First-principles data

Q: What does PET-OMAD-S (machine-learned potential) give for TiTaMoRh (F-43m)?
A: The longitudinal sound speed in the polycrystalline material is 5.361 km s⁻¹, the S-wave velocity of the polycrystalline material is 2.849 km s⁻¹ and the Debye temperature derived from elastic moduli is 381.4 K.

Q: What does PBEsol give for Sr<sub>2</sub>AgAuAsPO<sub>8</sub> (Amm2, orthorhombic)?
A: The longitudinal sound speed in the polycrystalline material is 4.707 km s⁻¹, the S-wave velocity of the polycrystalline material is 2.147 km s⁻¹ and the Debye temperature derived from elastic moduli is 295.7 K.

Task: estimate the PBEsol result for V<sub>2</sub>MoCo<sub>9</sub> (P-3m1, trigonal).
Answer: longitudinal sound speed in the polycrystalline material 7.347 km s⁻¹, S-wave velocity of the polycrystalline material 4.240 km s⁻¹ and Debye temperature derived from elastic moduli 637.0 K

Q: What does PET-OMAD-S (machine-learned potential) give for Mg<sub>6</sub>ZnAl (Pm-3, cubic)?
A: The longitudinal sound speed in the polycrystalline material is 5.626 km s⁻¹, the S-wave velocity of the polycrystalline material is 3.302 km s⁻¹ and the Debye temperature derived from elastic moduli is 399.6 K.

Task: estimate the HSE06 result for BaSr<sub>3</sub>Mg<sub>2</sub>SbAs<sub>3</sub> (Cm, monoclinic).
Answer: longitudinal sound speed in the polycrystalline material 4.093 km s⁻¹, S-wave velocity of the polycrystalline material 2.379 km s⁻¹ and Debye temperature derived from elastic moduli 249.4 K

Task: estimate the PET-OMat-S (machine-learned potential) result for TiPtAl<sub>2</sub> (Fm-3m, cubic).
Answer: longitudinal sound speed in the polycrystalline material 4.854 km s⁻¹, S-wave velocity of the polycrystalline material 2.238 km s⁻¹ and Debye temperature derived from elastic moduli 303.1 K

Task: estimate the PBEsol result for CoRh<sub>3</sub>As<sub>4</sub> (Pm, monoclinic).
Answer: longitudinal sound speed in the polycrystalline material 5.414 km s⁻¹, S-wave velocity of the polycrystalline material 2.757 km s⁻¹ and Debye temperature derived from elastic moduli 375.4 K

Q: What does PET-OMat-S (machine-learned potential) give for NiAu<sub>3</sub>Al<sub>8</sub> (Pm-3m, cubic)?
A: The longitudinal sound speed in the polycrystalline material is 4.668 km s⁻¹, the S-wave velocity of the polycrystalline material is 2.032 km s⁻¹ and the Debye temperature derived from elastic moduli is 262.2 K.

Q: What does r2SCAN give for Na2CdGeSe3S (Cm)?
A: The longitudinal sound speed in the polycrystalline material is 3.160 km s⁻¹, the S-wave velocity of the polycrystalline material is 1.630 km s⁻¹ and the Debye temperature derived from elastic moduli is 189.0 K.

Task: estimate the PBEsol result for Y2AgAu3In2 (P-4m2).
Answer: longitudinal sound speed in the polycrystalline material 3.482 km s⁻¹, S-wave velocity of the polycrystalline material 1.517 km s⁻¹ and Debye temperature derived from elastic moduli 186.7 K

Q: What does PBEsol give for Ir2SbAsSe2 (P21)?
A: The longitudinal sound speed in the polycrystalline material is 5.093 km s⁻¹, the S-wave velocity of the polycrystalline material is 2.923 km s⁻¹ and the Debye temperature derived from elastic moduli is 364.7 K.

Task: estimate the PET-OMat-S (machine-learned potential) result for Nd<sub>3</sub>BaN (Pm-3m, cubic).
Answer: longitudinal sound speed in the polycrystalline material 3.022 km s⁻¹, S-wave velocity of the polycrystalline material 1.497 km s⁻¹ and Debye temperature derived from elastic moduli 162.1 K